Task: estimate the HSE06 result for Na$_2$U$_2$ZrS$_6$ (C2/m).
Answer: calculated E$_{gap}$ 0.21 eV

Task: estimate the r2SCAN result for YPtAgAu (F-43m).
Answer: calculated E$_{gap}$ 0.00 eV

Q: What does HSE06 give for RbNa7Co2O6 (C2/m)?
A: The calculated E$_{gap}$ is 2.64 eV.

Task: estimate the HSE06 result for Fr$_2$PbBr$_2$Cl$_2$ (I4/mmm).
Answer: calculated E$_{gap}$ 3.25 eV